Calculated properties

A Moᵢ center in monoclinic hafnium oxide in P2₁/c (total magnetic moment 1 μB for q = +3 and 2 μB for q = +2, metastable configuration at q = +2) was studied in r²SCAN + one-dimensional multiphonon theory with HSE06 coupling (remark: a lower electronic state was found; the host also self-traps holes; the repulsion is overstated; such values missed their lab check badly, and real capture can be far faster), where its direct multiphonon capture cross-section at 300 K (hole capture at charge +2) equals 1.3e-24 cm².